| Compound | Case | Functional | Remark | Result |
|---|---|---|---|---|
| surface reaction CH2CHCHCH2(ads) + O(ads) → CH2CHCCH2(ads) + OH(ads) on Ir(211) | - | RPBE//rev-vdW-DF2 | not checked against measurements | reaction energy (each species adsorbed separately) 0.63 eV |
| elementary step RuH(PF2)* + * → Ru(PF2)* + H* on Ru(0001) | - | r²SCAN+rVV10//rev-vdW-DF2 | this method puts whole depositions too far uphill | reaction energy (each species adsorbed separately) 0.01 eV |
| the reaction BH2OC(CH3)(CHC(CH3)(O))* → acac* + BH2* on Mo(321) | acac: acetylacetonate | optB88-vdW//rev-vdW-DF2 | not checked against measurements | reaction energy (each species adsorbed separately) -0.83 eV |
| amorphous SiO2 with 4.1 OH per 100 Å² of surface | reaction O-H* + HfCp2Me2 → O-Hf(C5H5)2Me* + CH4 (HfCp2Me2 = bis(cyclopentadienyl)dimethylhafnium) at a full inhibitor layer of butylphosphonic acid (bound by BuPO3H2 + OH* → PC4H10O3* + H2O; 3.4 per nm²), less one molecule per cell,, lateral cell area: 1.45 nm² | rev-vdW-DF2//r²SCAN+rVV10 | not checked against measurements; a spectator ligand has slipped on or left its metal; one patch of a glass that a learned potential made; the slab has a lower form | reaction energy (from the separated reactants to the adsorbed products) -0.65 eV; reaction energy (from the separated reactants to the separated products) -0.97 eV |